Calculated properties

1L-InOCl/1L-BiTeI
functional: r2SCAN+rVV10
binding energy: 8.61 meV/Å²
spacing: 3.50 Å
interface dipole: -0.00997 eV

film of LaSe (100) on BaSe₃ (100)
functional: r2SCAN+rVV10
shortest distance across: 2.81 Å
interface dipole: -2.93 eV

film of LaCd (110) on ScPdSb (110)
functional: r2SCAN+rVV10
shortest distance across: 2.83 Å
interface dipole: -0.602 eV

ε-Ti₂N in P4₂/mnm, no. 136
functional: r2SCAN
density: 4.95 g/cm³
energy above competing phases: -52 meV/atom
cohesive energy: 6.18 eV/atom
states at Fermi level: 0.45 per eV per atom
experimental value: density = 4.91 g/cm³ (X-ray density)

β-(Al₀.₁₂₅Ga₀.₈₇₅)₂O₃/β-AlIn₀.₅Ga₀.₅O₃ heterojunction on a (001) β-AlIn₀.₅Ga₀.₅O₃ substrate
functional: a dielectric-dependent hybrid+SOC
remark: this method failed a lab check: barrier for holes
hole barrier from the first layer into the second: 0.0447 eV

MgTe/CdSe heterojunction on a (001) CdSe₀.₆₂₅Te₀.₃₇₅ substrate
functional: HSE06+SOC
electron barrier from the first layer into the second: -1.81 eV
hole barrier from the first layer into the second: 0.0773 eV
theoretical first layer's gap: 3.01 eV
theoretical second layer's gap: 1.28 eV

Ba₃KN in P6₃/mmc, no. 194
functional: r2SCAN
volume: 51.6 Å³ per atom

film of Ti₃Se₄ (112̄0) on Cu (110), fit 2
functional: r2SCAN+rVV10
work of separation: 1.24 J/m²
shortest distance across: 2.29 Å
contact potential: -0.0902 eV

1L-CdI₂/1L-HfS₃
functional: r2SCAN+rVV10 with HSE06 band edges
remark: this method failed a lab check: barrier for holes
hole barrier from the lower sheet into the upper: 0.0883 eV

film of rhombohedral GeTe (112̄0) on Ta₃N₅ (001)
functional: r2SCAN+rVV10
work of separation: 1.02 J/m²
shortest distance across: 1.97 Å
interface dipole: 1.55 eV

Fm-3m YSb(100) on Fm-3m PbS(100)
functional: r2SCAN+rVV10
remark: this method failed a lab check: work of separation
work of separation: 1.16 J/m²

cubic HfO₂ (110) grown on RuGe (110)
functional: r2SCAN+rVV10 with HSE06 band edges
valence offset (film less substrate): -3.14 eV
conduction offset (film less substrate): 1.74 eV